{"formula": "orthorhombic AgBaP3O9", "sg": "P2_12_12_1", "case": "interstitial Ba, in the growth that favours it most", "xc": "r2SCAN with HSE06 band edges", "remark": "further charges may be stable", "formation energy with Fermi level at valence band top (charge +2) [eV]": -0.70}
{"formula": "Ca3N2", "sg": "R-3c", "case": "interstitial N, in the growth that favours it most", "xc": "r2SCAN with HSE06 band edges", "formation energy with Fermi level at valence band top (charge +1) [eV]": 0.16}
{"formula": "rhombohedral Al6C3N2", "sg": "R-3m", "case": "B atom occupying a C lattice site, site 3a at 0 0 0, in the growth that favours it most", "xc": "r2SCAN with HSE06 band edges", "remark": "Its formation energy is below zero at every Fermi level, so either the crystal takes up this defect in bulk, or a competing phase that would limit it isn't listed", "formation energy with Fermi level at valence band top (charge 0) [eV]": -0.28, "formation energy with Fermi level at valence band top (charge -1) [eV]": -0.12}
{"formula": "trigonal Nb2Mg4O9", "sg": "P-3c1", "case": "Ti atom occupying a Nb lattice site, in the growth that favours it most", "xc": "r2SCAN with HSE06 band edges", "formation energy with Fermi level at valence band top (charge 0) [eV]": 2.02, "formation energy with Fermi level at valence band top (charge -1) [eV]": 3.14}
{"formula": "orthorhombic BaSbO4B", "sg": "Pnma", "case": "La atom occupying a Ba lattice site, in the growth that favours it most", "xc": "r2SCAN with HSE06 band edges", "formation energy with Fermi level at valence band top (charge +1) [eV]": -1.87, "formation energy with Fermi level at valence band top (charge 0) [eV]": 1.96, "formation energy with Fermi level at valence band top (charge -1) [eV]": 5.42}
{"formula": "Ruddlesden-Popper TiSr2O4", "case": "Ti vacancy defect, in the growth that favours it most", "xc": "r2SCAN with HSE06 band edges", "formation energy with Fermi level at valence band top (charge +4) [eV]": 2.67}
{"formula": "tetragonal ordered Hf0.75Zr0.25O2", "sg": "I-42m", "case": "Al atom occupying a Hf lattice site, site 2a at 0 0 0, in the growth that favours it most", "xc": "r2SCAN with HSE06 band edges", "formation energy with Fermi level at valence band top (charge +1) [eV]": 0.47}
{"formula": "calcite-type InBO3", "case": "interstitial B, in the growth that favours it most", "xc": "r2SCAN with HSE06 band edges", "remark": "further charges may be stable", "formation energy with Fermi level at valence band top (charge +3) [eV]": -4.50, "formation energy with Fermi level at valence band top (charge +2) [eV]": -1.72, "formation energy with Fermi level at valence band top (charge +1) [eV]": 0.65, "formation energy with Fermi level at valence band top (charge -1) [eV]": 10.36}
{"formula": "CaAl2O4", "sg": "P21/m", "case": "interstitial Ca, in the growth that favours it most", "xc": "r2SCAN with HSE06 band edges", "remark": "further charges may be stable", "formation energy with Fermi level at valence band top (charge +1) [eV]": 0.36}
{"formula": "monoclinic Ba3Bi2P4O16", "sg": "C2/c", "case": "Bi-on-Ba antisite defect, site 4e at 0 0.05 0.25, in the growth that favours it most", "xc": "r2SCAN with HSE06 band edges", "formation energy with Fermi level at valence band top (charge 0) [eV]": 1.10}
{"formula": "cubic Sc2O3", "sg": "Ia-3", "case": "Al interstitial, in the growth that favours it most", "xc": "r2SCAN with HSE06 band edges", "formation energy with Fermi level at valence band top (charge +1) [eV]": 0.61}
{"formula": "cubic SnSrF6", "sg": "Fm-3m", "case": "Sb atom occupying a Sn lattice site, in the growth that favours it most", "xc": "r2SCAN with HSE06 band edges", "formation energy with Fermi level at valence band top (charge 0) [eV]": 1.42}
{"formula": "orthorhombic AlBa3F9", "sg": "Pnma", "case": "interstitial Ba, in the growth that favours it most", "xc": "r2SCAN with HSE06 band edges", "formation energy with Fermi level at valence band top (charge +1) [eV]": -1.66}
{"formula": "orthorhombic WY2O6", "sg": "P2_12_12_1", "case": "interstitial W, in the growth that favours it most", "xc": "r2SCAN with HSE06 band edges", "remark": "further charges may be stable; From another starting structure this defect rearranged the whole cell, so a lower form exists, its energies are upper limits, and its levels may be wrong", "formation energy with Fermi level at valence band top (charge +3) [eV]": -6.02, "formation energy with Fermi level at valence band top (charge +2) [eV]": -3.37, "formation energy with Fermi level at valence band top (charge +1) [eV]": 0.17, "formation energy with Fermi level at valence band top (charge 0) [eV]": 4.30}
{"formula": "Li8TaNb7O24", "sg": "R3", "case": "F on O's site, site 9b at 0.02 0.67 0.22, in the growth that favours it most", "xc": "r2SCAN with HSE06 band edges", "remark": "further charges may be stable", "formation energy with Fermi level at valence band top (charge 0) [eV]": 0.82}
{"formula": "cubic Al5Bi3O12", "sg": "Ia-3d", "case": "Pb atom occupying a Bi lattice site, in the growth that favours it most", "xc": "r2SCAN with HSE06 band edges", "formation energy with Fermi level at valence band top (charge +1) [eV]": -0.24, "formation energy with Fermi level at valence band top (charge 0) [eV]": 0.76}
{"formula": "Ruddlesden–Popper Ti2Sr3O7", "sg": "I4/mmm", "case": "Cl atom occupying an O lattice site, site 4e at 0 0 0.31, in the growth that favours it most", "xc": "r2SCAN with HSE06 band edges", "remark": "further charges may be stable", "formation energy with Fermi level at valence band top (charge 0) [eV]": 0.92}
{"formula": "NbO(AsO4)", "sg": "P4/n", "case": "Ni on Nb's site, in the growth that favours it most", "xc": "r2SCAN with HSE06 band edges", "remark": "further charges may be stable", "formation energy with Fermi level at valence band top (charge +2) [eV]": 1.97, "formation energy with Fermi level at valence band top (charge +1) [eV]": 3.06, "formation energy with Fermi level at valence band top (charge 0) [eV]": 4.46, "formation energy with Fermi level at valence band top (charge -1) [eV]": 6.44, "formation energy with Fermi level at valence band top (charge -2) [eV]": 9.10}
{"formula": "monoclinic Ga2Ca3N4", "sg": "C2/c", "case": "interstitial Ga, in the growth that favours it most", "xc": "r2SCAN with HSE06 band edges", "formation energy with Fermi level at valence band top (charge +3) [eV]": -0.62}
{"formula": "cubic TiSr6O8", "sg": "Fm-3m", "case": "Cl atom occupying an O lattice site, site 24e at 0.2 0 0, in the growth that favours it most", "xc": "r2SCAN with HSE06 band edges", "remark": "further charges may be stable", "formation energy with Fermi level at valence band top (charge 0) [eV]": -0.01}
{"formula": "Hf3GeO8", "sg": "I-42m", "case": "Tb on Hf's site, site 2a at 0 0 0, in the growth that favours it most", "xc": "r2SCAN with HSE06 band edges", "formation energy with Fermi level at valence band top (charge 0) [eV]": 1.90, "formation energy with Fermi level at valence band top (charge -1) [eV]": 2.62}
{"formula": "orthorhombic Hg2GeO4", "sg": "Fddd", "case": "Al atom occupying a Ge lattice site, in equilibrium with the phases into which the crystal would decompose", "xc": "r2SCAN+rVV10 with HSE06 band edges", "formation energy with Fermi level at valence band top (charge 0) [eV]": 2.16, "formation energy with Fermi level at valence band top (charge -1) [eV]": 2.88}
{"formula": "double perovskite YBa2SbO6", "case": "Y vacancy defect, in the growth that favours it most", "xc": "r2SCAN with HSE06 band edges", "formation energy with Fermi level at valence band top (charge +2) [eV]": 2.51}
{"formula": "rhombohedral TiBaO3", "sg": "R3m", "case": "Cl atom occupying an O lattice site, in the growth that favours it most", "xc": "r2SCAN with HSE06 band edges", "remark": "further charges may be stable", "formation energy with Fermi level at valence band top (charge +1) [eV]": -1.24}